Calculated properties

Crystal & Space group & Functional & a-axis lattice constant [Å] & b-axis length [Å] & c-axis length [Å] \\
\hline
Li$_{4}$TiO$_{4}$ (lithium orthotitanate) & No. 63 & DFT (PBE) & 7.965 & 7.448 & 6.173 \\